DFT results

[r2SCAN+U+rVV10 shifted to the HSE06 gap] CsK2FeCl5 in I4/mcm: refractive index at 589 nm (across c) = 1.68, refractive index at 589 nm (along c) = 1.69
[r2SCAN] Zr5InBi3 in P63/mcm: bulk modulus = 103 GPa
[r2SCAN] Ca2AuZn3Al4 in P-4m2: mean Bader basin volume (Ca) = 14.4 Å³, mean Bader basin volume (Au) = 31.5 Å³, mean Bader basin volume (Zn) = 25.2 Å³, mean Bader basin volume (Al) = 14.5 Å³
[r2SCAN] Mg2Pd4Au3 in C2/m: absorption of a small sphere in water (400 to 700 nm) = 21 μm²/μm³, absorption of a small sphere in water (700 to 1350 nm) = 5.2 μm²/μm³